NCCN* dissociation to CCN* + N* at the (10-15) surface of ruthenium was studied in optB88-vdW//rev-vdW-DF2 (remark: the same calculation in rev-vdW-DF2 missed its lab check), where its forward activation barrier from the adsorbed reactant equals 0.97 eV.